DFT results

[DFT-r2SCAN] RaPb (space group Cmcm): net moment = 0.00 μB/atom
[r²SCAN+U] GdTiMoO6 (space group Pmc21) (remark: the magnetic order is undecided): net moment = 0.00 μB/atom
[r²SCAN+rVV10] B2 indium monotelluride: net moment = 0.00 μB/atom
[r²SCAN+rVV10] BaSr2As (space group R-3m): net moment = 0.25 μB/atom
[DFT-r2SCAN] Fe3Te (space group Pmmn) (remark: the magnetic order is undecided): net moment = 2.05 μB/atom
[r²SCAN+U+rVV10] γ-nickel orthosilicate: net moment = 0.00 μB/atom
[r²SCAN+U] Cs4PbFeO6 (space group Amm2): net moment = 0.00 μB/atom
[revTPSS] InTi2O5 (space group P2/m): net moment = 0.00 μB/atom
[r²SCAN+U] LuCu2ScO4 (space group P-3m1): net moment = 0.00 μB/atom
[r²SCANh] Mg3InSb5Se6S6 (space group Cm): net moment = 0.00 μB/atom
[r²SCAN+rVV10] Ca3YCoHf6Ti5O28 (space group P1): net moment = 0.00 μB/atom
[r²SCAN+rVV10] CsSmHgTe3 (space group Cmcm) (remark: 4f moments left out): net moment = 0.00 μB/atom
[DFT-r2SCAN] CrCo20Sn2B6 (space group Fm-3m): net moment = 0.66 μB/atom
[HSEsol] Sn2GeRuS4 (space group P1): net moment = 0.00 μB/atom
[r²SCAN+rVV10] SbBr4 (space group Fd-3m): net moment = 0.00 μB/atom
[r²SCAN+rVV10] SiPF7 (space group P1): net moment = 0.00 μB/atom
[r²SCAN+rVV10] Na2Si3B12 (space group P4_2/mmc): net moment = 0.00 μB/atom
[DFT-r2SCAN] MgNb6O16 (space group Cm): net moment = 0.00 μB/atom
[DFT-r2SCAN] Li3Y13O10N6 (space group R-3m): net moment = 0.00 μB/atom
[DFT-r2SCAN] Mg2PbN (space group Cmcm): net moment = 0.00 μB/atom
[DFT-r2SCAN] SrAs (space group P-62m): net moment = 0.00 μB/atom
[DFT-HSE06] Cu3OF4 (space group C2/c): net moment = 0.00 μB/atom
[DFT-r2SCAN] ScMo2SiS7 (space group P312): net moment = 0.00 μB/atom
[DFT-r2SCAN] Mg5Hf9N14 (space group C2/m): net moment = 0.00 μB/atom